Simulation summary

HSE06 ΔSCF on r2SCAN+rVV10 geometries gives a surface Al atom (bonded to H and 3 O; 0.5 Å above the adsorbate-free surface's top heavy atom) beside the adsorbed product of the step SiH3* → SiH2* + H* (earlier: SiH3(NiPr2) dissociates at its bond to NiPr2) on bare α-Al2O3(0001) (coverage 0.73 per nm²) (remark: its lab check passed, but had no case like this; the product may have lower forms) a core-level Al 2p3/2 binding-energy shift (relative to the substrate's own line) of -1.24 eV.
HSE06 ΔSCF on r2SCAN+rVV10 geometries predicts that an Al atom (in CH3AlCl; bonded to C and Cl, and to 2 Si of the surface) of reacted AlMe2Cl (split into CH3AlCl (on Si) and CH3 (on Si)) on bare silicon (111) in the adatom and rest-atom (2×2) reconstruction (coverage = 0.65/nm2) (remark: not checked against measurements; the real surface's full reconstruction is left out; other products may be lower) has a core-level Al 2p3/2 binding-energy shift (relative to Al bonded to 2 C and Cl in gaseous AlMe2Cl) of -2.26 eV.
HSE06 ΔSCF on r2SCAN+rVV10 geometries predicts that an Al atom (in CH3AlCl; bonded to C and Cl, and to 2 N and Ga of the surface) of reacted AlMe2Cl (split into CH3AlCl (on Ga and N) and CH3 (on Ga)) on clean GaN(10-10) (coverage = 1.01/nm2) (remark: not checked against measurements; other products may be lower) has a core-level Al 2p3/2 binding-energy shift (relative to Al bonded to 2 C and Cl in gaseous AlMe2Cl) of -1.63 eV.
HSE06 ΔSCF on r2SCAN+rVV10 geometries gives an Al atom (in C4H10AlO3; bonded to O and C, and to 2 O of the surface) of the adsorbed product of the step O-AlEt2* + O3 → O-AlEt(OOOEt)* (earlier: AlEt3 monomer binds at O-H and loses Et as C2H6) on α-cristobalite SiO<sub>2</sub>(101) surface with 4.9 single silanol groups per nm² (coverage = 0.61/nm2) (remark: not checked against measurements; the product may have lower forms) a core-level Al 2p3/2 binding-energy shift (relative to Al bonded to 3 C in gaseous AlEt3) of 0.56 eV.
r2SCAN ΔSCF on r2SCAN+rVV10 geometries predicts that a surface Al atom (bonded to 3 N, and to C of the adsorbate; 1.9 Å below the adsorbate-free surface's top heavy atom) beside intact adsorbed SiMe3(NMe2) on AlN(0001), with three F for every four top Al atoms (coverage 1.00 per nm²) (remark: its lab check passed, but had no case like this; the slab has an unscreened polarization field; the slab's own field lowers the top's lines by roughly 0.55 eV against the substrate's; a bond of the surface opens) has a core-level Al 2p3/2 binding-energy shift (relative to the substrate's own line) of 0.31 eV and an initial-state part of the Al 2p3/2 shift (relative to the substrate's own line) of 0.25 eV.
PBEsol ΔSCF on r2SCAN+rVV10 geometries gives an Al atom (bonded to C and 2 Cl, and to O of the surface) of intact adsorbed AlMeCl2 on Ru(0001) surface with a 1/4 ML p(2×2) oxygen adlayer in hcp hollow sites (coverage = 0.99/nm2) (remark: not checked against measurements) a core-level Al 2p3/2 binding-energy shift (relative to Al bonded to C and 2 Cl in gaseous AlMeCl2, after adding the adsorbate-free surface's work function) of -2.07 eV.
PBEsol ΔSCF on r2SCAN+rVV10 geometries predicts that an Al atom (in C2H6Al; bonded to 2 C, and to 3 O of the surface) of the adsorbed product of the step O-H* + AlMe3 → O-AlMe2* + CH4 on hydroxylated β-Ga<sub>2</sub>O<sub>3</sub>(010) surface with 5.8 terminal and 5.8 bridging OH groups per nm² (coverage = 0.73/nm2) (remark: not checked against measurements; the product may have lower forms) has a core-level Al 2p3/2 binding-energy shift (relative to Al bonded to 3 C in gaseous AlMe3) of -1.81 eV.
RPBE ΔSCF on r2SCAN+rVV10 geometries gives a surface Al atom (bonded to 6 Ru and 2 Al, and to Ru of the adsorbate; 0.1 Å below the adsorbate-free surface's top heavy atom; one of 2 alike) beside intact adsorbed RuCp2 on clean RuAl(110) (coverage = 1.00/nm2) (remark: its lab check passed, but had no case like this; partly dissociated, with a bond stretched by over 18%; at best metastable, as a reacted form is lower) a core-level Al 2p3/2 binding-energy shift (relative to the substrate's own line) of 0.11 eV.
RPBE ΔSCF on r2SCAN+rVV10 geometries gives an Al atom (in AlCl2; bonded to 2 Cl, and to 2 N of the surface) of the adsorbed product of the step N-H* + AlCl3 → N-AlCl2* + HCl on TiN(111), with a full layer of NH in the places of the next N (coverage 1.08 per nm²) (remark: not checked against measurements; an idealized termination; the product may have lower forms) a core-level Al 2p3/2 binding-energy shift (relative to Al bonded to 3 Cl in gaseous AlCl3, after adding the adsorbate-free surface's work function) of -5.85 eV.
HSE06 ΔSCF on r2SCAN+rVV10 geometries predicts that an Al atom (in C2H6Al; bonded to 2 C, and to O of the surface) of reacted AlMe3 (split into C2H7AlO (with OH from the slab, with no bond to the surface) and CH3 (on Si)) on Si0.5Ge0.5(100), with OH on each dimer's Si and H on its Ge, on alternate sides of the row (coverage 0.82 per nm²) (remark: not checked against measurements; one random arrangement of the alloy; other products may be lower) has a core-level Al 2p3/2 binding-energy shift (relative to Al bonded to 3 C in gaseous AlMe3) of -1.48 eV.
r2SCAN ΔSCF on r2SCAN+rVV10 geometries gives an Al atom (in C4H10AlO; bonded to O and C, and to 2 W of the surface) of the adsorbed product of the step AlMe2(OiPr) → AlMe(OiPr)* + Me* on pristine W(110) (coverage = 0.88/nm2) (remark: not checked against measurements; the product may have lower forms) a core-level Al 2p3/2 binding-energy shift (relative to Al bonded to O and 2 C in gaseous AlMe2(OiPr), after adding the adsorbate-free surface's work function) of -1.85 eV, an initial-state part of the Al 2p3/2 shift (relative to Al bonded to O and 2 C in gaseous AlMe2(OiPr), after adding the adsorbate-free surface's work function) of 1.40 eV and a final-state (screening) part of the Al 2p3/2 shift (relative to Al bonded to O and 2 C in gaseous AlMe2(OiPr), after adding the adsorbate-free surface's work function) of -3.25 eV.
RPBE ΔSCF on r2SCAN+rVV10 geometries gives an Al atom (in C2H6Al; bonded to 2 C, and to 3 Rh of the surface) of the adsorbed product of the step AlMe3 → AlMe2* + Me* on pristine Rh(111) (coverage = 1.01/nm2) (remark: not checked against measurements; the product may have lower forms) a core-level Al 2p3/2 binding-energy shift (relative to Al bonded to 3 C in gaseous AlMe3, after adding the adsorbate-free surface's work function) of -1.71 eV.
HSE06 ΔSCF on r2SCAN+rVV10 geometries predicts that an Al atom (in C2H6Al; bonded to 2 C, and to 2 S of the surface) of the adsorbed product of the step S-H* + AlMe3 → S-AlMe2* + CH4 on Ge(100)-(2×1), with one SH and one H on each dimer, and every SH on the same side of the row (coverage 0.78 per nm²) (remark: not checked against measurements; the product may have lower forms) has a core-level Al 2p3/2 binding-energy shift (relative to Al bonded to 3 C in gaseous AlMe3) of -1.54 eV.
PBEsol ΔSCF on r2SCAN+rVV10 geometries gives an Al atom (bonded to 3 Cl, and to F of the surface) of intact adsorbed AlCl3 on amorphous HfO<sub>2</sub> with 6.7 F atoms/nm² (coverage = 0.84/nm2) (remark: not checked against measurements; one small patch, and a learned potential made the glass; the surface is metastable, as it has a lower form) a core-level Al 2p3/2 binding-energy shift (relative to Al bonded to 3 Cl in gaseous AlCl3) of -0.95 eV.